First-principles data

With rev-vdW-DF2, we obtain for BH₂OH/Mo(110) a ΔZPE of adsorption of 0.01 eV, a total net Bader charge summed over the adsorbate atoms of -0.66 e, a Δφ on adsorption at 1.12 nm² per adsorbate of -0.31 eV and a highest harmonic vibrational frequency of the adsorbate of 3595 cm-1. With rev-vdW-DF2, we obtain for BH2OC(CH3)(CHC(CH3)(O)) adsorbed on Ru(10-11) (remark: some starts fell apart, so it may be short-lived) a ΔZPE of adsorption of -0.17 eV, a total net Bader charge summed over the adsorbate atoms of -0.84 e, a Δφ on adsorption at 0.93 nm² per adsorbate of -0.52 eV and a highest harmonic vibrational frequency of the adsorbate of 3038 cm-1.